Within HSE06, perovskite RbCuF₃ in I4/mcm, No. 140 is found to have a theoretical band gap of 0.00 eV. Within r2SCAN+D3(BJ), neutral Li in an interstitial position in monoclinic RbCuCl₃ in C2/c, No. 15 (40-atom supercell) is found to have a net spin moment of the cell of 7 μB and a largest spin moment on one atom of 0.574 μB. Within r2SCAN, cubic Sn₃CdS₄ in Pm3̄m, No. 221 is found to have a formation energy of -0.45 eV per atom. Within PBEsol, a substitutional Pd impurity at the Li site (site 1 of 3) in β-Li₃TaO₄ in C2/c, No. 15 (1 in every 12 substituted) is found to have a net spin moment of the cell of 1 μB and a largest spin moment on one atom of 0.658 μB.